Computed values

## CuSeO3·2H2O (P212121)
r²SCAN shifted to the HSE06 gap results
lowest photon energy with direct absorption coefficient α_dir ≥ 1 μm⁻¹: 4.17 eV
calculated offset of the absorption onset above the band gap: 0.02 eV
lowest photon energy with direct absorption coefficient α_dir ≥ 10 μm⁻¹: 4.35 eV
direct optical absorption coefficient α at λ = 589 nm: 0.00 per μm
ideal solar cell efficiency η (thickness L = 0.5 μm, direct absorption): 0.0 %

## Cu2HgSnSe4 (Pmn21)
r²SCAN+rVV10 results
density of states at the Fermi energy: 0.006 per eV per atom

## ferrous dititanate (FeTi2O5) (Cmcm)
DFT-HSE06 results
maximum magnitude of the atomic-sphere moment μ(Fe): 3.41 μB

## Ba4Y2Cu5PdO14 (Pmmm)
r²SCAN+U results
partial DOS of Ba 5d states at E_F per eV and Ba atom: 0.034
partial DOS of Y 4d states at E_F per eV and Y atom: 0.007
partial DOS of Cu 3d states at E_F per eV and Cu atom: 0.18
partial DOS of Pd 4d states at E_F per eV and Pd atom: 0.91
partial DOS of O 2p states at E_F per eV and O atom: 0.36

## VFeAs2 (Pmn21)
DFT-r2SCAN results
shear modulus: 83.9 GPa
elastic modulus (E): 206 GPa
transverse contraction ratio: 0.22
ρ: 7.15 g/cc
bulk modulus B: 123 GPa
elastic anisotropy index Aᵁ: 0.34

## C20H16N2 (P21)
r²SCAN+rVV10 shifted to the HSE06 gap results
lowest photon energy with direct absorption coefficient α_dir ≥ 1 μm⁻¹: 3.17 eV
calculated offset of the absorption onset above the band gap: 0.03 eV
lowest photon energy with direct absorption coefficient α_dir ≥ 10 μm⁻¹: 3.62 eV
direct optical absorption coefficient α at λ = 589 nm: 0.00 per μm
ideal solar cell efficiency η (thickness L = 0.5 μm, direct absorption): 3.0 %

## Ti13Ir8Al9 (R3m)
DFT-r2SCAN results
density of states at the Fermi energy: 0.052 per eV per atom

## NdNi2Sb2 (P4/nmm)
DFT-r2SCAN results
⟨ε_2^inter⟩ (800–2500 nm): 32